formula, case, theory, remark, average ΔE of reaction per molecule [eV], ΔE for re-adding the most weakly bound molecule to the layer [eV]
amorphous Al₂O₃ with 7.2 OH per 100 Å² of surface, "full inhibitor layer of hexafluoroacetylacetone (enol) (bound by Hhfac + OH* → C5HO2F6* + H2O), 1.11 nm² supercell, coverage of 2.7 molecules/nm²", HSE06-D3(BJ)//r2SCAN+rVV10, r2SCAN+rVV10 missed its lab check on layers' densities and losses; one patch of a glass that a learned potential made; the slab has a lower form, -0.45, 0.47
"Ru (0001), bare", "full inhibitor layer of butylphosphonic acid (bound by BuPO3H2 → PC4H10O3* + ½ H2), 1.57 nm² supercell, coverage of 5.7 molecules/nm²", RPBE//r2SCAN+rVV10, r2SCAN+rVV10 missed its lab check on layers' densities and losses, 0.28, 0.70
amorphous HfO₂ with 6.7 OH per 100 Å² of surface, "full inhibitor layer of butylphosphonic acid (bound by BuPO3H2 + OH* → PC4H10O3* + H2O), 1.19 nm² supercell, coverage of 3.3 molecules/nm²", optB88-vdW//r2SCAN+rVV10, r2SCAN+rVV10 missed its lab check on layers' densities and losses; one patch of a glass that a learned potential made; sensitive to the site; some protons have moved, -1.83, -1.56
a-SiO₂ surface covered with fluorine at 4.1 atoms/nm², "full inhibitor layer of aniline (bound by aniline + F* → C6H6N* + HF), 1.45 nm² supercell, coverage of 3.4 molecules/nm²", optB88-vdW//r2SCAN+rVV10, r2SCAN+rVV10 missed its lab check on layers' densities and losses; one patch of a glass that a learned potential made; the full layer is unfavourable at 200 °C and 100 Pa; the slab has a lower form; this layer may not form, 0.33, 0.32
"W (110), bare", "full inhibitor layer of isopropanol (bound by iPrOH → C3H7O* + ½ H2), 1.48 nm² supercell, coverage of 4.0 molecules/nm²", rev-vdW-DF2//r2SCAN+rVV10, r2SCAN+rVV10 missed its lab check on layers' densities and losses, -1.56, -1.06
a-Si₃N₄ with an areal density of 4.3 per nm² for NH₂ and 4.3 per nm² for NH, "full inhibitor layer of HCOOH (bound by HCOOH + NH2* → CHO2* + NH3), 1.16 nm² supercell, coverage of 4.3 molecules/nm²", optB88-vdW//r2SCAN+rVV10, r2SCAN+rVV10 missed its lab check on layers' densities and losses; one patch of a glass that a learned potential made; the slab has a lower form, -0.50, -0.40